Computed values

Within r²SCAN, the C-C pair (C_Si–C_i) in 4H-silicon carbide [P6_3mc, #186] (4H polytype, charge +2, Cs symmetry, atom: the other of the defect's two C, with 3 C as neighbours) is found to have a largest principal self-force constant with all other atoms frozen of 55.3 eV/Å², a self-force constant along the middle principal axis with the rest of the lattice frozen of 37.4 eV/Å² and a self-force constant along the softest principal axis with the rest of the lattice frozen of 20.9 eV/Å².
The N-Li pair (N_O–Li_i) in α-quartz silica [P3_221, #154] (charge +1, C1 symmetry, atom: the defect's N, with 2 Si and 1 Li as neighbours) was studied in r²SCAN, where its largest principal self-force constant with all other atoms frozen equals 45.8 eV/Å², its self-force constant along the middle principal axis with the rest of the lattice frozen equals 12.6 eV/Å² and its self-force constant along the softest principal axis with the rest of the lattice frozen equals 7.15 eV/Å².
Within r²SCAN, interstitial C in wurtzite AlN [P63mc] (charge +4, C3v symmetry, atom: the defect's C, with 3 N and 3 Al as neighbours) is found to have a largest principal self-force constant with all other atoms frozen of 50.8 eV/Å², a self-force constant along the middle principal axis with the rest of the lattice frozen of 50.6 eV/Å² and a self-force constant along the softest principal axis with the rest of the lattice frozen of 22.9 eV/Å².
The C-Sr pair (CO–SrHf) in baddeleyite-type hafnium oxide (charge +2, at a 3-fold site of O, C1 symmetry, atom: the defect's C, with 2 O and 2 Hf as neighbours) was studied in r²SCAN, where its largest principal self-force constant with all other atoms frozen equals 52.5 eV/Å², its self-force constant along the middle principal axis with the rest of the lattice frozen equals 37.0 eV/Å² and its self-force constant along the softest principal axis with the rest of the lattice frozen equals 14.4 eV/Å².
Within r²SCAN, Ge on Al's site next to interstitial H in α-Al2O3 [R-3c] (charge 0, C3 symmetry, atom: the defect's H, with 1 Ge as neighbours) is found to have a largest principal self-force constant with all other atoms frozen of 20.2 eV/Å², a self-force constant along the middle principal axis with the rest of the lattice frozen of 5.53 eV/Å², a self-force constant along the softest principal axis with the rest of the lattice frozen of 5.51 eV/Å² and a harmonic zero-point energy difference (H minus D) of 85 meV.
A substitutional C impurity at the O site (CO) in monoclinic gallium oxide (charge 0, at a 3-fold site of O, Cs symmetry, atom: the defect's C, with 1 O and 3 Ga as neighbours) was studied in r²SCAN, where its largest principal self-force constant with all other atoms frozen equals 27.6 eV/Å², its self-force constant along the middle principal axis with the rest of the lattice frozen equals 25.2 eV/Å² and its self-force constant along the softest principal axis with the rest of the lattice frozen equals 14.1 eV/Å².
Within r²SCAN, the O-O pair (O_i–O_i) in monoclinic zirconia (charge +2, C1 symmetry, atom: the defect's O with the shorter distance to its nearest O, with 2 O and 2 Zr as neighbours) is found to have a largest principal self-force constant with all other atoms frozen of 24.5 eV/Å², a self-force constant along the middle principal axis with the rest of the lattice frozen of 15.9 eV/Å² and a self-force constant along the softest principal axis with the rest of the lattice frozen of 7.09 eV/Å².
Within r²SCAN, the Mg-vacancy pair (MgSi–VN) in β-silicon nitride [P6_3/m, #176] (charge +1, Cs symmetry, atom: the defect's Mg, with 3 N as neighbours) is found to have a largest principal self-force constant with all other atoms frozen of 23.8 eV/Å², a self-force constant along the middle principal axis with the rest of the lattice frozen of 19.8 eV/Å² and a self-force constant along the softest principal axis with the rest of the lattice frozen of 3.65 eV/Å².